| formula | case | theory | remark | result |
|---|---|---|---|---|
| B1 MgO | Ga-on-Mg substitution, N↑ − N↓ equivalent to 0 μB at q = +1 and 1 μB at q = 0 | r2SCAN | one charge is never the lowest (negative U); such energies were too low in their lab check | optical ionization energy (vertical) for electron detrapping from charge 0 2.34 eV; classical (Franck-Condon) emission energy for radiative hole capture at charge 0 3.35 eV |
| 2H-AlN | N interstitial, N↑ − N↓ equivalent to 1 μB at q = -2 and 0 μB at q = -3 | r2SCAN | one charge is never the lowest (negative U); such energies were too low in their lab check | optical ionization energy (vertical) for electron detrapping from charge -3 2.51 eV; classical (Franck-Condon) emission energy for radiative hole capture at charge -3 2.40 eV |